Ta substituting for Al at the Σ5 (210)[001] symmetric tilt grain boundary in L12 Al3Sc, substituting for Al 2.9 Å from the boundary plane, one solute atom per 1.12 nm² | DFT-r2SCAN (remark: not checked against measurements) | segregation energy from a substitutional site in bulk Al3Sc (negative if bound) -0.58 eV
Cl on the Sc site at the coincidence interface between Al₃Sc(111) and O-terminated α-quartz SiO₂(0001), 1 solute per 0.87 nm², 3:4 surface unit cell match, twist angle 30°, SiO₂ strain 1.7% and 1.7% | DFT-r2SCAN (remark: not checked against measurements; an idealized interface, with no sites tried inside the SiO2; the partner has distorted; a lower structure may exist; the solute relaxes over 1 Å off that site) | segregation energy from a substitutional site in bulk Al3Sc (negative if bound) (most stable site) -4.08 eV
Sc substituting for Al at the coincidence interface of Al3Sc(111) with Ti-terminated TiN(111), one antisite atom per 0.87 nm², matched at 1:4 surface cells, rotated by 0°, TiN strained by -3.4% and -3.4% | DFT-PBEsol (remark: not checked against measurements; an idealized interface, with no sites tried inside the TiN) | segregation energy from a substitutional site in bulk Al3Sc (negative if bound) (most stable site) -0.08 eV